{"formula": "trigonal Co3FeNi2", "sg": "P3m1", "xc": "DFT-r2SCAN", "computed energy band gap [eV]": 0.00}